DFT results

Y4N2Te3(010) surface [C2/m, monoclinic], d_slab = 4.0 Å by r²SCAN → surface energy per unit area 0.64 J/m²
magnesium bismuth oxide (MgBiO3) [R-3, rhombohedral], (11-20)-oriented surface, d_slab = 8.4 Å by GGA-PBEsol → VBM depth below vacuum 6.05 eV
Sn5Se6 [C2/m] by SevenNet-l3i5 (machine-learned potential) → formation enthalpy -0.41 eV/atom
Ir-Ni compound Ir2Ni [Pnma, orthorhombic], (001)-oriented surface, d_slab = 7.9 Å by HSE → theoretical electronic band gap 0.00 eV
W-Pt-Cu compound WPt9Cu2 [P4/mmm, tetragonal], V_Pt^0 (site 1 of 4), 48 atoms/cell by HSE → average DOS within approximately ±0.4 eV of the Fermi level 0.623 states/eV per atom
Sc2GaSn3 [I41/amd] by r²SCAN → atomic volume 22.1 Å³ per atom
SnGeS2Se2 [Cm, monoclinic], 2D slab, 2 ML by TM (remark: doubtful) → electron effective mass m* 0.36 m0
Pt2S3Se, Te_S (site 1 of 3) in a sheet, 16.7% Te substitution by GGA-PBEsol (remark: doubtful) → VBM depth below vacuum 5.49 eV
FeCo4Ni8 [C2/m], (100) surface, 3.9 Å film by PET-OMat-S (machine-learned potential) → surface energy per unit area 2.58 J/m²
Pt4S3Se4Te [Cm, monoclinic], V_Se^0 (site 1 of 4), 24 atoms/cell by optB86b-vdW → theoretical gap between the highest occupied and lowest unoccupied levels 0.000 eV
CdPt10SbSi2 [I4/mmm, tetragonal] by rev-vdW-DF2 → theoretical electronic band gap 0.00 eV
Pt-Au-Ag compound Pt2AuAg8 [C2/m, monoclinic], (001)-oriented surface, d_slab = 12.2 Å by HSE → work function 4.36 eV
delafossite ScCuO2 [R-3m], (11-20) surface, 8.0 Å film by HISS → electron affinity (EA) 1.29 eV
HfCoAl5 [P4/mmm], neutral Co vacancy, 28-atom cell by vdW-DF-cx → average DOS within approximately ±0.4 eV of the Fermi level 0.372 states/eV per atom
AlGa2AsTeS2 [Cm, monoclinic] by rSCAN (remark: doubtful: it includes the strain energy of another functional's geometry) → mixing energy relative to Ga2AlAsTe3 and Ga2AlAsS3 in the Cm structure 46.41 meV atom⁻¹
WRu5 [P-62m], (10-10) surface, 8.2 Å film by HSE → work function 4.33 eV